Simulation summary

Crystal & Symmetry & Functional & Remark & E$_f$ [eV per atom] \\
\hline
Pb$_6$Se$_5$Te & C2/m & GAM & doubtful: it includes the strain energy of another functional's geometry & -0.38 \\